Calculated properties

- monoclinic CuFeAlO₄ [No. 4]: r2SCAN+U and HSE06 static dielectric constant ε0 10.8
- CaNiP2O7 [P-1], at 300 K: r2SCAN+U force from third-order IFCs as % of that from second-order IFCs at classical thermal displacements 13, percentage contribution of four-phonon processes to the scattering of heat-carrying phonons 14, percent of lattice heat conduction due to interband phonon tunneling 24